Formula  Case  Theory  Remark  Theoretical zone-center band gap of the reacted supercell [eV]
glassy SiO_x at x = 1.75 (Si$_{40}$O$_{70}$ structural model)  reaction Si-O + HBr → Si-Br + H-O of one molecule with one Si-O bond, attack on Si bonded to 3 O and 1 Si at one representative 1.63 Å bond, leaving O bonded to 2 Si, 147° bond angle at that O  PBE0-D3(BJ) on r2SCAN+rVV10 geometries  the glass is a bond-switching model; the attacked bond doesn't fully break  5.86